| Crystal | System | Theory | Remark | E_seg at the most stable segregation site, relative to a substitutional site in bulk RuAl (negative if bound) [eV] |
|---|---|---|---|---|
| Σ5 (310)[001] symmetric tilt coincidence-site-lattice boundary in CsCl-type RuAl with P occupying the Ru site | 1 solute atom per 0.84 nm² | DFT-r2SCAN | not checked against measurements | -2.39 |